Calculations on gaseous IrCp(vtms) (name: (cyclopentadienyl)(vinyltrimethylsilane)iridium) with ωB97X-D3(BJ) yield a Hirshfeld partial charge on iridium of 0.15 e, a cyclopentadienyl Hirshfeld charge q(Cp) of 0.01 e and a Hirshfeld charge on the vinyltrimethylsilane ligand of -0.16 e.